Computed values

Compound & Symmetry & Method & Mass density [g/cm3] & E$_{hull}$ (compound itself excluded from the hull) [meV/atom] \\
\hline
RbInH & R-3m & HSE06 & 3.86 & -9 \\